Computed values

r²SCAN run on Hf2Ti3Co8In3 (Pm-3m), (111) surface finished: E_surf = 2.3 J m-2
r²SCAN run on orthorhombic Ca5LaCo6N6 (C222, orthorhombic) finished: volume = 15 A^3/atom
r²SCAN run on monoclinic CrS finished: bulk modulus K = 72 GPa
r2SCAN+D4 run on tetragonal C6N4Se2Cl2 (P4_2/m, tetragonal) finished: calculated band gap = 0.5 eV
r²SCAN run on NiInC (P-3m1) finished: volume = 15 A^3/atom
r²SCAN run on Ru2Cu3 (Immm) finished: formation energy from the elements = 0.3 eV per atom
r²SCAN run on orthorhombic FeBeSi (210) (Pnma, orthorhombic), spin polarization neglected finished: E_surf = 2.4 J m-2
HSE run on monoclinic Cs5Au5HgBi4 (P2/m, monoclinic) finished: calculated band gap = 1.4 eV